DFT results

| Formula | System | Functional | Remark | Result |
|---|---|---|---|---|
| amorphous In-Ga-Zn oxide (In:Ga:Zn = 4:1:1) | O atom (bonded to 3 In; 3.03 Å from the defect) at an O vacancy holding two H (charge +2; as one H on metal and a hydroxyl; the missing O was bonded to 4 In; nearest metals In at 2.1 Å, In at 2.2 Å, In at 2.3 Å, In at 2.7 Å and In at 3.6 Å) | r²SCAN | such values missed their lab check; a learned potential made the glass; includes a lasting rearrangement of the glass | electric quadrupole coupling constant C_Q of the O-17 nucleus 4.98 MHz; asymmetry parameter of the nuclear quadrupole interaction 0.32 |
| otherwise clean InP(001)-2×4 with mixed dimers | reaction Cl* → Cl(g) (desorption of a radical) at a surface In atom, a neighbouring P bears nothing, 2.77 nm² cell | rev-vdW-DF2//r2SCAN+rVV10 | not checked against measurements | ΔE_des 2.78 eV |
| a-Ta₂O₅ (4.7 OH/nm²) | etch step *Ta + *OH + HF(g) → *Ta-F + H2O(g) (HF turning OH into H2O), at a site with one Ta that starts bonded to O at 1.88, O at 1.93, O at 1.98, O at 2.01, O at 2.02 and O at 2.14 Å, 1.27 nm² cell | HSE06-D3(BJ)//r2SCAN+rVV10 | not checked against measurements; a higher saddle may lie on the way; one patch of a glass that a learned potential made; the saddle covers only a later part of the step; the saddle covers only part of the step; the surface is metastable, as it has a lower form | energy barrier for the back reaction from the adsorbed product complex 0.31 eV |
| the gas-phase abstraction MoO2Cl2 + CH3 → MoO2Cl + CH3Cl | - | ωB97M-V//ωB97X-D3(BJ) | this method missed its lab check on activation energies | activation enthalpy ΔH‡ at 298 K for the doublet pathway from isolated reactants 60.9 kJ mol⁻¹ |